Within r2SCAN+rVV10, polar orthorhombic (Pca21) Hf0.5Zr0.5O2 with Ga on 12.5% of the cation sites and Ta on 12.5% of the cation sites (stress-free, one quasi-random Hf12Zr12Ga4Ta4O64 cell, uniform polarization reversal with the polar and spacer layers swapping roles) (remark: another path to the same state is lower) is found to have a volume per cation site (at the transition state) of 34.43 Å³ and a theoretical band gap (at the transition state) of 4.34 eV.